Simulation summary

## H2O* dissociation to OH* and H* on the Ir(211) surface with 1.6 preadsorbed EtCp ligands per nm², 1.82 nm² of surface per periodic cell
r2SCAN+rVV10//rev-vdW-DF2 results
remark: not checked against measurements
ΔE_rxn (species adsorbed separately): -0.87 eV

## reaction Rh(MeCp)(chd)* + O* → Rh(chd)* + cyclo[C(CH3)(O)CHCHCHCH]* on Rh(100), chd: 1,3-cyclohexadiene
rev-vdW-DF2 results
remark: this method puts whole depositions too far uphill; an adsorbed state has a lower form, perhaps behind a barrier
ΔE_rxn (species adsorbed separately): -2.21 eV

## loss of one H atom from adsorbed NH2 to the Al/Ru-terminated RuAl(110) surface, leaving NH* and H*
RPBE//rev-vdW-DF2 results
remark: not checked against measurements
ΔE_rxn (species adsorbed separately): -0.39 eV